First-principles data

- HoY3O6 (space group Ia-3): r2SCAN+rVV10 density 5.94 g/cm³, energy above competing phases 2 meV/atom
- TcAl6 (space group Cmcm): r2SCAN meta-GGA density 3.88 g/cm³, cohesive energy 4.25 eV/atom, states at Fermi level 0.216 per eV per atom; vs experiment: density 3.83 g/cm³ (X-ray)
- AgHg4Se5 (space group R3m): r2SCAN meta-GGA bulk modulus 51 GPa
- TlGeI3 (space group Pnma): r2SCAN+rVV10 net magnetic moment 0.00 μB/atom
- TaMo5 (space group Cmmm), dilute Cu solute: r2SCAN meta-GGA heat of solution of Cu 1.22 eV, heat of solution of Cu at saturation 1.22 eV, change of volume by one atom of Cu -5.1 Å³, excess of the heat at saturation over that from the element 0.00 eV
- La3CuGeSe7 (space group P63), (10-10)-oriented surface: r2SCAN meta-GGA adsorption energy of whole H2 in r2SCAN -0.14 eV
- Cr5Rh (space group P4/mmm): r2SCAN meta-GGA formation energy 0.03 eV/atom
- Cs12FeIr3F28 (space group Immm): r2SCAN meta-GGA density 5.05 g/cm³, energy above competing phases -4 meV/atom, cohesive energy 3.92 eV/atom, states at Fermi level 0.40 per eV per atom